Computed values

clean NiAl(110) vs. a-SiO2 with 4.1 OH/nm², initial uptake of MoCl5 after the inhibitor aniline (100 Pa; a layer with a one-molecule gap in each cell wherever it stays), at 10 Pa precursor / transition-state theory on optB88-vdW//r2SCAN+rVV10 (no better than guessing on published processes) (remark: r2SCAN+rVV10 missed its lab check on sticking probabilities; first steps on ideal surfaces, not a film's selectivity; one patch of a glass that a learned potential made; the slab has a lower form; this approach missed its lab check on selectivity) / orders of magnitude in uptake-rate ratio, NiAl(110) over SiO2, at 250 °C: 0.0 / orders of magnitude in uptake-rate ratio, NiAl(110) over SiO2, at 400 °C: 0.4 / orders of magnitude in uptake-rate ratio, NiAl(110) over SiO2, at 550 °C: 1.0